First-principles data

Crystal, Symmetry, System, Theory, Result
SbBO4, I41/amd, at a temperature of 300 K, DFT-r2SCAN, lattice thermal conductivity (a) 22 W/(m K); lattice thermal conductivity (b) 22 W/(m K); lattice thermal conductivity (c) 28 W/(m K)
In2Se2S, C2/m, at a temperature of 300 K, r²SCAN+rVV10, lattice thermal conductivity (a) 0.68 W/(m K); lattice thermal conductivity (b) 3.8 W/(m K); lattice thermal conductivity (c) 2.6 W/(m K)
NaSr3RuO6, R-3c, at a temperature of 600 K, DFT-r2SCAN, lattice thermal conductivity 2.6 W/(m K); isotopically pure lattice thermal conductivity 2.6 W/(m K); lattice thermal conductivity in 100 nm grains 2.2 W/(m K); lattice thermal diffusivity 0.91 mm²/s; isochoric heat capacity 2.81 MJ/(m³ K); heat capacity weighted anharmonic linewidth percent of frequency 4.0
Sr3GaRhO6, R-3c, at a temperature of 300 K, DFT-r2SCAN, lattice thermal conductivity (a) 2.8 W/(m K); lattice thermal conductivity (b) 2.8 W/(m K); lattice thermal conductivity (c) 4.4 W/(m K)
Ga3AsSe3, Cm, at 300 K, r²SCAN+rVV10, lattice thermal conductivity 8.1 W/(m K); isotopically pure lattice thermal conductivity 8.4 W/(m K); lattice thermal conductivity in 100 nm grains 4.8 W/(m K); lattice thermal diffusivity 5.0 mm²/s; isochoric heat capacity 1.61 MJ/(m³ K); heat capacity weighted anharmonic linewidth percent of frequency 0.78
SnSe2, R-3m, at a temperature of 600 K, r²SCAN+rVV10, lattice thermal conductivity 3.5 W/(m K); isotopically pure lattice thermal conductivity 3.5 W/(m K); lattice thermal conductivity in 100 nm grains 2.7 W/(m K); lattice thermal diffusivity 2.3 mm²/s; isochoric heat capacity 1.53 MJ/(m³ K); heat capacity weighted anharmonic linewidth percent of frequency 3.4
LiNd2HO3, Immm, at a temperature of 300 K, DFT-r2SCAN, lattice thermal conductivity (a) 5.6 W/(m K); lattice thermal conductivity (b) 5.3 W/(m K); lattice thermal conductivity (c) 5.3 W/(m K)
Mn3V2O8, Cmce, at a temperature of 300 K, r²SCAN+U, lattice thermal conductivity 4.1 W/(m K); isotopically pure lattice thermal conductivity 4.1 W/(m K); lattice thermal conductivity in 100 nm grains 2.8 W/(m K); lattice thermal diffusivity 1.5 mm²/s; isochoric heat capacity 2.66 MJ/(m³ K); heat capacity weighted anharmonic linewidth percent of frequency 2.8
Cs2Li2GeO4, P-1, at 300 K, DFT-r2SCAN, lattice thermal conductivity (a) 1.3 W/(m K); lattice thermal conductivity (b) 1.2 W/(m K); lattice thermal conductivity (c) 0.79 W/(m K)
SrMg3(P2O7)2, P21/c, at a temperature of 600 K, DFT-r2SCAN, lattice thermal conductivity (a) 2.1 W/(m K); lattice thermal conductivity (b) 1.9 W/(m K); lattice thermal conductivity (c) 2.2 W/(m K)
Ce4O4S3, Pbam, at a temperature of 300 K, DFT-r2SCAN, lattice thermal conductivity (a) 1.8 W/(m K); lattice thermal conductivity (b) 1.3 W/(m K); lattice thermal conductivity (c) 2.6 W/(m K)
La2CoCrO6, R-3, at a temperature of 300 K, r²SCAN+U, lattice thermal conductivity 3.9 W/(m K); isotopically pure lattice thermal conductivity 3.9 W/(m K); lattice thermal conductivity in 100 nm grains 3.2 W/(m K); lattice thermal diffusivity 1.3 mm²/s; isochoric heat capacity 2.86 MJ/(m³ K); heat capacity weighted anharmonic linewidth percent of frequency 2.7